With MS-PBEl, we obtain for orthorhombic Pt$_{10}$CdIn (Cmmm) (1/1 superlattice) (remark: doubtful: the average over energy may be far from the value at the Fermi level itself, and can even change the other way) a density of electronic states g(E) within roughly 0.4 eV on either side of the Fermi level of 0.839 states/eV per atom.